DFT results

Calculations on the (103) surface plane of Ta2B [#140] with r²SCAN yield a vacuum work function of 4.03 eV.
Calculations on the (111) surface of Ca3ZnO [Cmcm] with r²SCAN yield a vacuum work function of 2.79 eV.
Calculations on the (112) surface plane of CaAu2 [#74] with r²SCAN yield a vacuum work function of 3.75 eV.
Calculations on the (001) surface of Mg3CuGa3 [C2/m] with r²SCAN yield a vacuum work function of 4.04 eV.
Calculations on the (013) surface plane of HfTiIr [#74] with r²SCAN yield a vacuum work function of 4.01 eV.
Calculations on the (11-21) surface plane of ZrTi2 [#191] with r²SCAN yield a vacuum work function of 3.40 eV.
With r²SCAN, we obtain for the (013) surface of BaCu2As4 [Fddd] a vacuum work function of 4.02 eV.
With r²SCAN, we obtain for the (31-1) surface plane of Hf2CuGe2 [#12] a vacuum work function of 4.31 eV.